DFT results

hexagonal Os2N (osmium nitride) (space group P63/mmc, no. 194) / TM / E_form 0.7 eV/atom
rhombohedral Na4BaAs2 (sodium barium arsenide) (space group R-3m, no. 166) / PET-MAD-S 1.6 (machine-learned potential) / E_form -0.8 eV/atom